Simulation summary

r²SCAN gives CsCl-type TiOs a calculated density of 13.53 g/cm^3, an energy above the convex hull of competing phases of -279 meV/atom, a cohesive energy of 7.17 eV per atom and a N(E_F) of 0.17 per eV per atom.
r²SCAN predicts that Co5Ni26Si12 [No. 150] (remark: the magnetic order is undecided) has a largest atomic magnetic moment of 1.49 μB, a μ_0M_s of 0.20 T and a magnitude of the spin polarisation of the Fermi-level density of states of 8 %.
GGA-PBEsol gives the strained Ru/Co2/Re1/Ag1 heterostructure (ε = +1%) an energy cost of straining the magnet and cap of 1.50 J m⁻².
GGA-PBE predicts that the (0001) surface of CsNi4S4 [R-3m] (no spin) has a surface energy per unit area of 0.2 J m⁻².